We ran PBEsol + a Boltzmann size-effect model on NbAu2 [P6/mmm] ((10-10) top surface, current in that plane and perpendicular to [0001], single crystal with fully diffuse surfaces) (remark: not checked against measurements; its bulk resistivity comes from a calculation that missed its lab check; the phonons aren't converged; the lattice has imaginary phonons at 295 K in one or more functionals) and found that its resistivity of a 5 nm wide square wire at 295 K is 74.1 μΩ·cm, its resistivity of a 10 nm wide square wire at 295 K is 49.7 μΩ·cm and its resistivity of a 20 nm wide square wire at 295 K is 36.8 μΩ·cm.